gas-phase ion-pair formation e⁻ + CF3CH=CHF → CF3CHCF⁺ (rearranged) + H⁻ + e⁻, parent molecule: (E)-1,3,3,3-tetrafluoropropene by ωB97M-V//ωB97X-D3(BJ) (remark: not checked against measurements) => reaction threshold energy from thermochemistry at 0 K 10.95 eV
electron-induced breakup of a free CHF2CF2CH2F molecule into structurally rearranged CHF2CF2CH2⁺, a neutral fluorine atom and 2 outgoing electrons, parent molecule: 1,1,2,2,3-pentafluoropropane by PBE0-D3(BJ)//ωB97X-D3(BJ) => reaction threshold energy from thermochemistry at 0 K 12.44 eV
F-atom loss on electron ionization of gaseous (CF3)2CO (products: CF3C(O)CF2⁺ + F + 2 e⁻), parent molecule: hexafluoroacetone by PBE0-D3(BJ)//ωB97X-D3(BJ) => reaction threshold energy from thermochemistry at 0 K 14.18 eV
the gas-phase ion-pair formation e⁻ + MoCl2(OEt) → MoCl2⁻ + OEt⁺ (rearranged) + e⁻ by ωB97M-V//ωB97X-D3(BJ) (remark: not checked against measurements) => reaction threshold energy from thermochemistry at 0 K 7.73 eV
the gas-phase dissociative ionization e⁻ + Mg(thd) → Mg + thd⁺ (rearranged) + 2 e⁻, thd: 2,2,6,6-tetramethyl-3,5-heptanedionato by r²SCAN-D4//ωB97X-D3(BJ) (remark: not checked against measurements) => reaction threshold energy from thermochemistry at 0 K 9.71 eV
gas-phase ion-pair formation e⁻ + InMeI → InMe⁺ + I⁻ + e⁻ by CCSD(T)//ωB97X-D3(BJ) (remark: not checked against measurements) => reaction threshold energy from thermochemistry at 0 K 6.04 eV
the gas-phase dissociative electron attachment e⁻ + ReBr2 → ReBr⁻ + Br by B2GP-PLYP-D3(BJ)//ωB97X-D3(BJ) (remark: not checked against measurements) => reaction threshold energy from thermochemistry at 0 K 2.23 eV
the gas-phase dissociative ionization e⁻ + Mg(OH)(OiPr) → Mg(OiPr) + OH⁺ + 2 e⁻ by CCSD(T)//ωB97X-D3(BJ) (remark: not checked against measurements) => reaction threshold energy from thermochemistry at 0 K 17.63 eV